Calculated properties

1. O vacancy near the amorphous La₂O₃/amorphous HfO₂ interface, distance to interface 2 = 5.2 Å, in a-HfO₂, Hf coordination number 3: DFT-r2SCAN (remark: one site in one model; shallow levels aren't counted; includes a wider rearrangement of the stack; a lower structure may be missing) q(EF = E_VBM), a-La₂O₃ 2 e, stable charge state with the Fermi level at the conduction band minimum of a-La₂O₃ -2 e
2. V_O–Cl complex near the a-La₂O₃/a-SiO₂ interface, depth in a-La₂O₃ = 1.8 Å, relative to interface 1: DFT-r2SCAN (remark: one site in one model; shallow levels aren't counted; includes a wider rearrangement of the stack) q(EF = E_VBM), a-La₂O₃ 1 e, stable charge state with the Fermi level at the conduction band minimum of a-La₂O₃ 0.00 e